[r2SCAN+rVV10] Ge(111):H (1 H per top Ge), etch step (*Ge)2GeF2 + HF(g) → (*Ge)GeF3 + *GeH (HF breaking the Ge-Ge back bond; once the site has reacted with 1 HF), cell area 1.25 nm²: length of the new Ge-F bond in the product = 1.74 Å, length of the new Ge-H bond in the product = 1.53 Å